formula; symmetry; case; theory; remark; result
gaseous ReH3; -; name: rhenium trihydride; ωB97M-V//ωB97X-D3(BJ); "a ground state's spin is unsure; the ion may have a lower form"; change in the anion's energy on relaxing from the neutral's geometry -0.10 eV
quartz (silicon(IV) oxide); No. 154; interstitial O paired with substitutional C on the Si site, charge +1, spin 1/2, about C1 symmetry, nucleus: O with 1 O at 1.33 Å and 1 Si at 1.71 Å, 1.33 Å from the atom with the most spin; HSE06; -; "isotropic ¹⁷O hyperfine coupling a -25.4 MHz; axial ¹⁷O hyperfine coupling b (A∥ = a + 2b) -48.6 MHz; quadrupole coupling eQVzz/h of ¹⁷O -12.7 MHz; field-gradient asymmetry η 0.19; net spin on the atom (in its Voronoi cell) 0.254 electrons; net s spin on the atom (in its PAW sphere) 0.004 electrons"
bare W(110) surface; -; "(cyclopentadienyl)tris(dimethylamido)hafnium adsorbed on a full inhibitor layer of 1,3-dimethylimidazol-2-ylidene (bound by IMe → C5H7N2* + ½ H2; 3.4 per nm²), less one molecule per cell,, 1.48 nm² cell"; optB88-vdW//r²SCAN+rVV10; "not checked against measurements; its electronic state is in doubt"; molecular adsorption energy (negative if bound) -1.17 eV
amorphous Ta2O5 with 4.7 OH/nm²; -; "reaction C4H12NOSi* + H2 → C4H13NOSi + H* at a full inhibitor layer of bis(dimethylamino)dimethylsilane (bound by SiMe2(NMe2)2 + H* → SiC4H12N* + C2H7N; 3.1 per nm²), 1.27 nm² cell, gas at 10 Pa"; transition-state theory on HSE06-D3(BJ)//r²SCAN+rVV10; "r2SCAN+rVV10 missed its lab check on layers' densities and losses; one patch of a glass that a learned potential made; the slab has a lower form; with estimated vibrations"; "Arrhenius activation energy of desorption of the gaseous product (250 °C) 0.93 eV; log10 of the rate constant of desorption of the gaseous product in s⁻¹ (250 °C) 10.6"
a 3-atom Ru cluster on TiN(111), with a full layer of O in the places of the next N, and H on one O in three; -; lowest form found, unreacted with the surface; r²SCAN+rVV10; "this method missed its lab check; rests on an intact structure that is metastable against reacting with the surface; an idealized termination"; "binding energy per atom against isolated adatoms (positive if bound) 1.38 eV; energy to detach one atom as an isolated adatom 2.59 eV; energy per atom relative to the bulk metal 3.58 eV; binding energy per atom against free atoms (positive if bound) 3.09 eV"
single Si vacancy at the Si-terminated Ta2Si(211) surface (CuAl2 type); -; ideal cut; r²SCAN; "this method missed its lab check on pure metals' adatoms; its lowest form is Ta vacancy plus Ta on Si's site; may include the magnetism of the slab's underside; another, rearranged cut of this plane is lower; this ideal face wouldn't be stable in equilibrium"; "migration barrier (along [-111]) 2.63 eV; activation energy of diffusion, formation plus migration (along [-111], stoichiometric crystal at 300 °C) 3.86 eV; migration barrier counted from the lowest metastable state on its path (along [-111]) 2.10 eV"
SiCl3CH3* → SiCl2CH3* + Cl* on the Si-terminated NbSi2(10-12) surface; -; -; rev-vdW-DF2; -; "Si-Cl distance in the transition state (breaking bond) 2.22 Å; magnitude of the transition state's imaginary frequency (rigid slab) 107 cm-1; net Bader charge on the adsorbate in the transition state -0.27 e; zero-point correction to the forward barrier -0.01 eV"
substitutional Ge on the Sn site in a freestanding puckered SnSe monolayer; -; -; r²SCAN+rVV10; -; most stable charge with Fermi level in mid gap 0.00 e
polar orthorhombic (Pca21) ZrO2 with Lu on 6.25% of the cation sites and compensating vacancies on 1.56% of the O sites; -; stress-free, one quasi-random Zr30Lu2O63 cell, uniform polarization reversal with oxygen crossing the cation planes, through Pbcm; r²SCAN+rVV10; -; "volume per cation site (at the transition state) 33.31 Å³; calculated band gap (at the transition state) 3.49 eV"
a-InGaZnO4 (low density, 5.53 g/cc); -; Zn atom (bonded to 4 O at 1.88 to 2.20 Å), defect-free, quenched sample 2; r²SCAN; "such values missed their lab check; a learned potential made the glass"; "quadrupole coupling C_Q of ⁶⁷Zn 28.6 MHz; field-gradient asymmetry η 0.73"
dissociation of adsorbed Al(Me-amd)(C2H5)2 into adsorbed Al(C2H5)2 and adsorbed Me-amd on the Al/Co-terminated (110) surface of CoAl; -; Me-amd: N,N'-dimethylacetamidinate; optB88-vdW//rev-vdW-DF2; this method puts whole depositions too far uphill; reaction energy (each species adsorbed separately) -0.05 eV
bare Mo(110) surface; -; "Mo(CO)6 adsorbed on a full inhibitor layer of benzotriazole (bound by benzotriazole → C6H5N3*; 2.0 per nm²), less one molecule per cell,, 1.54 nm² cell"; r²SCAN+rVV10; the adsorbed molecule has taken so much charge that it has all but reacted; "shortest distance from the molecule's C to the surface's Mo 2.12 Å; height of the precursor's Mo above the undisturbed layer's top heavy atom 0.1 Å; net Bader charge of the adsorbed molecule -3.34 e"